First-principles data

| Formula | Symmetry | Case | measured | Theory | Remark | Surface energy [J/m²] |
|---|---|---|---|---|---|---|
| iridarsenite (IrAs2) | P21/c | (010) surface, 12.2 Å film | - | PBEsol | - | 1.61 |
| BaH2 | Pnma | (001) surface, 11.6 Å film | - | r2SCAN | doubtful: it includes the strain energy of another functional's geometry | 0.52 |
| (001) orthorhombic Ta₂NbC₃ surface | Immm | thickness t = 18.9 Å | - | PBE | doubtful: it includes the strain energy of another functional's geometry | 3.33 |
| (110) fcc Cu surface | - | thickness t = 11.3 Å | Cu (Fm-3m): mean surface energy 1.65 J/m² (solid-vapour) | LDA (VWN) | doubtful: it includes the strain energy of another functional's geometry | 2.09 |
| (100) D022 VNi₃ surface | I4/mmm | thickness t = 8.7 Å | - | MEAM (force field) | - | 2.08 |
| (001) monoclinic GeSiO₄ surface | P2₁/c | thickness t = 9.4 Å | - | SevenNet-l3i5 (machine-learned potential) | - | 1.46 |
| (110) tetragonal CoAgAl₂ surface | P4mm | thickness t = 9.0 Å | - | EAM (force field) | - | 0.97 |
| (001) orthorhombic WMo₂ surface | Cmcm | thickness t = 8.9 Å | - | EAM (force field) | - | 2.32 |